[rev-vdW-DF2] the reaction CoH(tmeda)Cl* → Co(tmeda)Cl* + H* on Al/Co-terminated CoAl(110), tmeda: tetramethylethylenediamine: d(Co–H) at the transition state for the bond being cleaved = 2.54 angstrom, rigid-slab imaginary frequency at the first-order saddle point, given as a positive number = 395 cm^-1, net atomic Bader charges summed over the adsorbate in the transition state = -0.66 e, ZPVE correction to the forward barrier height = -0.04 eV
[rev-vdW-DF2] surface reaction CoH(PF3)3_ads → Co(PF3)3_ads + H_ads on CoSi(100), Co/Si termination: d(Co–H) at the transition state for the bond being cleaved = 2.46 angstrom, rigid-slab imaginary frequency at the first-order saddle point, given as a positive number = 188 cm^-1, net atomic Bader charges summed over the adsorbate in the transition state = -0.54 e, ZPVE correction to the forward barrier height = -0.03 eV